When CuFe8MnNi2Pd4 (I4/mmm) is calculated with r2SCAN, the net magnetic moment is 1.83 μB per atom. When a (101)-oriented film of Hf3Ru2Pd intermetallic (≈12-Å-thick layer, film plane {310} in the underlying cubic frame, outermost Ru exchanged for Co) is calculated with HSE12s, the net magnetic moment is 0.13 μB per atom. When the (11-20) surface of PrCd2 intermetallic (P6/mmm) (10.2 Å thin film) is calculated with PBEsol, the net magnetic moment is 0.95 μB per atom. We ran HISS on GdCd3 (P63/mmc) and found that its net magnetic moment is 1.87 μB per atom. When MnTe4 (P4/mcc) is calculated with LDA (remark: not the ground state), the net magnetic moment is 0.60 μB per atom. We ran PBEsol on Ta3Nb2Fe intermetallic (Cmmm) and found that its net magnetic moment is 0.03 μB per atom. When Sr2FeRuO6 (strontium iron ruthenium oxide) (Fm-3m) is calculated with HISS, the net magnetic moment is 0.80 μB per atom. When the (110) surface of YMnAu4 (P4/mmm) (10.0 Å film) is calculated with r2SCAN, the net magnetic moment is 0.74 μB per atom.